First-principles data

crystal; system; functional; remark; non-dissociative adsorption energy (negative if bound) [eV]
bare (111) face of copper; "tricarbonyl(trimethylenemethane)ruthenium adsorbed on a full inhibitor layer of thiophene (bound by thiophene → C4H3S* + ½ H2; 4.7 per nm²), less one molecule per cell,, 1.48 nm² supercell"; optB88-vdW//r²SCAN+rVV10; "not checked against measurements; the inhibitors move aside, over an unknown barrier"; -0.89
hydroxylated monoclinic HfO2(-111) slab with a terminal OH density of 2.3 nm⁻² and a bridging OH density of 2.3 nm⁻²; "tricarbonyl(trimethylenemethane)ruthenium adsorbed on a full inhibitor layer of (dimethylamino)trimethylsilane (bound by SiMe3(NMe2) + H* → SiC3H9* + C2H7N; 3.1 per nm²), 1.31 nm² supercell"; ωB97M-V//r²SCAN+rVV10; not checked against measurements; -0.49